Calculations on barium monoferrite (BaFe2S4) (#87) with DFT (r2SCAN) yield an average QTAIM atomic volume of Ba of 28.1 Å³, an average QTAIM atomic volume of Fe of 11.1 Å³ and an average QTAIM atomic volume of S of 27.6 Å³.
Calculations on Au4InGeSb2 (#69) with DFT (r2SCAN) yield a Ge quadrupolar coupling constant C_Q (absolute value) of 3.61 MHz, a highest pure quadrupole resonance frequency of germanium of 0.601 MHz, a Sb-site V_zz of 2.60 ×10²¹ V/m², an EFG asymmetry (Sb) of 0.18, a Sb quadrupolar coupling constant C_Q (absolute value) of 34.2 MHz and a highest pure quadrupole resonance frequency of antimony of 10.2 MHz.
Calculations on Fr3RhF6 (#225) with DFT (r2SCAN) yield a volume of 22.5 Å3/atom.
Experimentally, P2O5 (amorphous) has an optical gap of 8.6 eV (UV absorption edge). With DFT (r2SCAN), we obtain for o-diphosphorus pentoxide a r2SCAN E_g w/o SOC of 6.42 eV.
With r²SCAN+rVV10 shifted to the HSE06 gap, we obtain for Fr2PuCl6 (#164) a static index of refraction (electronic only) of 1.78, an electronic dielectric constant of 3.16, a RI at 589 nm of 1.81, a long-wavelength birefringence of 0.003, a refractive-index anisotropy at 589 nm of 0.007 and an Abbe number of 26.
With DFT (r2SCAN), we obtain for AlTa4Se8 (#216) an average Al Bader charge of 2.19 e, an average Ta Bader charge of 1.51 e and an average Se Bader charge of -1.03 e.
With DFT (r2SCAN), we obtain for GaTaSe2 (P-6m2) a mean imaginary part of the interband dielectric function from 800 to 2500 nm of 19.
With r²SCAN+U, we obtain for Ag2PdCr2O6 (#12) a ratio of bulk modulus to shear modulus of 4.07, a speed of longitudinal sound waves of 5.19 km s⁻¹, a sound velocity v_T (shear mode) of 2.23 km s⁻¹, a Debye velocity of 2.52 km s⁻¹, a T_Debye of 319 K and a κ_L,min of 0.97 W m⁻¹ K⁻¹.
With r²SCAN+rVV10, we obtain for TlGdP2S6 (#4) a shortest P–S bond length of 1.98 Å, a shortest Gd–S bond length of 2.88 Å and a shortest Tl–S bond length of 3.12 Å.
Calculations on C13H17BO3 (#2) with r²SCAN+rVV10 yield an elastic modulus c45 of -0.6 GPa, an elastic modulus c46 of 1.2 GPa and an elastic modulus c56 of -0.8 GPa.
With DFT (r2SCAN), we obtain for Ca3AgSn (#63) a shortest Ca–Ag bond length of 3.18 Å and a shortest Ca–Sn bond length of 3.22 Å.
With DFT (r2SCAN), we obtain for FeRhAs (#11) a DOS at the Fermi level of 0.25 per eV per atom.
With r²SCAN+rVV10, we obtain for CeBr4 (P2/c) a distance to the convex hull of 52 meV/atom, a cohesive energy of 3.76 eV/atom and a mass per unit volume of 4.35 g/cm³.
Calculations on Li2Mg2IrAuIn2 (P-4m2) with DFT (r2SCAN) yield a bandwidth of hyperbolic dispersion of 0.00 eV and a mean imaginary part of the interband dielectric function from 800 to 2500 nm of 27.
With r²SCAN shifted to the HSE06 gap, we obtain for Sr2TcO3N (#63) an index of refraction for a-polarized light (589 nm) of 2.24, a b-axis refractive index at 589 nm of 3.25 and a refractive index n in the crystallographic c direction at λ = 589 nm of 0.73.
With r²SCAN+rVV10 shifted to the HSE06 gap, we obtain for Rb4AuCl3 (#65) a static index of refraction (electronic only) of 1.71, an electronic dielectric constant of 2.94, a RI at 589 nm of 1.77, a long-wavelength birefringence of 0.015, a refractive-index anisotropy at 589 nm of 0.027 and an Abbe number of 17.